Computed values

* Li7MgCu4Ge3Si (P-42m): r2SCAN+rVV10 width of the clear window above the lowest plasmon 0.46 eV, width of the hyperbolic range of photon energy 0.00 eV, chroma C* 55, lightness L* 47, redness a* 48, yellowness b* -26
* Al2GeTe (I-42d), temperature: 300: r2SCAN+rVV10 lattice thermal conductivity in its best direction at 300 K by the Boltzmann equation in r2SCAN 23.03 W/(m K), mean lattice thermal conductivity with one isotope of each element at 300 K by the Boltzmann equation in r2SCAN 23.63 W/(m K), share of the heat-carrying phonons' scattering that is by four-phonon collisions at 300 K by the Boltzmann equation in r2SCAN 9.2 %, free path beyond which half of the heat is carried at 300 K by the Boltzmann equation in r2SCAN 338.5 nm, lattice thermal conductivity along a at 300 K by the Boltzmann equation in r2SCAN 23.03 W/(m K), lattice thermal conductivity along b at 300 K by the Boltzmann equation in r2SCAN 23.03 W/(m K)
* Cs3Cu5O4 (C2/m), temperature: 300: Boltzmann equation in r2SCAN+U mean lattice thermal conductivity in r2SCAN+U at 300 K 0.37 W/(m K), lattice thermal conductivity in its worst direction at 300 K by the Boltzmann equation in r2SCAN+U 0.25 W/(m K), ratio of the best direction's lattice thermal conductivity to the worst's at 300 K by the Boltzmann equation in r2SCAN+U 2.04, mean width of the phonons, as a share of their frequency, at 300 K by the Boltzmann equation in r2SCAN+U 6.19 %, share of the lattice thermal conductivity that is tunnelling between modes at 300 K by the Boltzmann equation in r2SCAN+U 42.38 %
* RbV3Mo2O14 (Cm): r²SCAN bulk modulus 39 GPa
* thallium bismuth sulfide (TlBiS2) (R-3m): r²SCAN energy of formation -0.49 eV per atom
* Ba2Ge (Fm-3m), (331) surface: r²SCAN surface energy 0.44 J/m²
* SmCuO3 (Pnma): r2SCAN+U shear modulus 62 GPa, Young's modulus 160 GPa
* sodium arsenide (Na3As) (Fm-3m), temperature: 600, bands: hse06, doping: 21: r2SCAN's bands fitted to HSE06's (with spin-orbit coupling) band gap of the bands used, in HSE06 with spin-orbit coupling, negative for an overlap 0.80 eV
* tetragonal yttrium dicarbide (I4/mmm): r²SCAN bulk modulus 120 GPa
* BeS (P63mc): r²SCAN density 2.36 g/cm³, energy above competing phases -1218 meV/atom, cohesive energy 4.60 eV/atom [experimental value: BeS (F-43m): cohesive energy = 199.7 kcal/mol; BeS (ZnS type, F-43m): density = 2.36 g/cm³]
* CsZn2As2 (I4/mmm), spin-orbit: if heavy: r²SCAN resistivity at 300 K of a square wire 8 nm wide in r2SCAN, with any correction for spin-orbit coupling 33.5 μΩ cm
* PbW2O6 (Fm-3m): r²SCAN net moment 0.00 μB per atom
* (01-11)-oriented Sc9Mg3O2 surface (P-3m1): r²SCAN work function 3.45 eV
* RuAs4 (P21/c), wavelength: 980, thickness: 1000, diameter: 20, bias: 1, gap: HSE06, bands: hse06: HSE06, with r2SCAN's spin-orbit correction computed band gap in the photodiode 0.72 eV
* Ta2Mn3Ge (P63/mmc): r²SCAN density 11.90 g/cm³, energy above competing phases -11 meV/atom, cohesive energy 5.14 eV/atom, states at Fermi level 0.75 per eV per atom
* Sr8Zr2Ta19Fe19Co2Sb21S8 (Imm2): r²SCAN density 9.04 g/cm³, energy above competing phases 36 meV/atom, cohesive energy 5.11 eV/atom